DFT results

rigid-ion Morse (force field) predicts that O4SnTi(010) (space group No. 65) (t_film = 13.3 Å) has a surface formation energy of 1.80 J/m^2.

WC gives a Mg-for-Li substitution in Li2O4SnZn (space group No. 12) (doped with 25% magnesium) a calculated largest spacing between adjacent energy levels near the Fermi level of 1.324 eV and a calculated E_gap (HOMO-LUMO) of 0.000 eV.

PBE predicts that In substituting for Ge (site 2 of 4) in Si2GeN4 (space group P1) (1 in 4) (remark: doubtful: the moment doesn't fit the electron count, so bands are partly filled on this k-mesh) has a calculated largest spacing between adjacent energy levels near the Fermi level of 3.276 eV and a calculated E_gap (HOMO-LUMO) of 0.000 eV.

PBE+D3 predicts that neutral Te on the Ga site in a sheet of GaTe (36 atoms per supercell) (remark: doubtful) has an E_vac − EF of 4.46 eV.

PET-OMAD-S+D3(BJ) (machine-learned potential) predicts that Al3As2InP2 (space group No. 1) has an In2PAs–Al2PAs mixing energy (Cm endmembers as reference) of 8.028 meV per atom.

r2SCAN gives the (110) facet of zircon (O4SiZr) (t_film = 4.7 Å) a surface formation energy of 1.42 J/m^2.

PBEsol predicts that Ag2GaInSe4(100) (space group No. 82) (t_film = 12.0 Å) has an ionization potential (IP) of 5.70 eV.

PBEsol gives O6PbSnTiZr (space group No. 44) a ΔHf of -2.47 eV/atom.

PBE gives the (100) surface of B3N2As (space group Imm2) (7.1 Å film) a nearest-neighbor distance averaged over all atoms of 1.627 Å, a film thickness measured between the outermost atomic centers of 6.680 Å and a shortest interatomic distance of 1.472 Å.

PBEsol predicts that Nb2Ru9Ta(0001) (space group No. 164) (t_film = 13.3 Å) has a surface formation energy of 2.57 J/m^2.

PBEsol gives CW(001) (space group No. 63) (t_film = 7.4 Å) a nearest-neighbor distance averaged over all atoms of 2.041 Å, a film thickness measured between the outermost atomic centers of 5.936 Å and a shortest interatomic distance of 1.988 Å.

PW91 gives the (100) surface of LuNi2B2C (space group I4/mmm) (3.4 Å film) an average DOS within approximately ±0.2 eV of the Fermi level of 0.502 states/eV per atom.

PBE+D3 gives a 2D form of CdI2-type Br2Mg (2-layer) an ionization potential (IP) of 7.22 eV.

PBE predicts that a neutral vacant Te site (next to 3 Ag and 1 In) in AgInTe2 (space group No. 160) (28 atoms per supercell) has an avg. 1NN radial relaxation around the defect (+ outward, − inward) of 0.149 Å and a maximum displacement of a host atom from its unrelaxed position of 0.926 Å.

PBE gives GdH3O3(0001) (space group No. 176) (t_film = 5.4 Å) a net spin moment of 1.00 μ_B/atom.

SevenNet-0 (machine-learned potential) gives a neutral vacant N site in cubic AlN (space group No. 216) (Al-rich environment, 32 atoms per supercell) a formation energy of 2.84 eV.

HSE06@PBE predicts that a sheet of Bi2InSbS2Te4 (space group Pm) (3 layers) (remark: doubtful) has an electron affinity (EA) of 4.24 eV.

PBE predicts that In2O6W (space group No. 136) has a V/N of 12.7 Å³ per atom.

PBEsol predicts that CdHgS4Zn2(11-20) (space group No. 156) (t_film = 3.9 Å) has a calculated energy band gap of 2.39 eV.

PBE+D3(BJ) gives BiSbSe2Te (space group R3m) a reciprocal of the direction-averaged inverse hole effective mass of 0.123 m0.

MEAM (force field) gives Cu2Pt(100) (space group No. 139) (t_film = 6.9 Å) a surface formation energy of 1.77 J/m^2.

PBE predicts that a neutral vacant C site (next to 2 Ti and 4 Zr) in C2TiZr (space group No. 123) (32-atom host supercell, chemical potentials taken from the elemental phases) has a formation energy of 0.84 eV.

PET-OMat-S (machine-learned potential) predicts that NbScSi2(100) (space group No. 31) (t_film = 3.7 Å) has a surface formation energy of 1.69 J/m^2.

PBE predicts that the (10-10) surface of NaInO2 (space group R-3m) (5.7 Å film) has an ionization potential (IP) of 5.74 eV.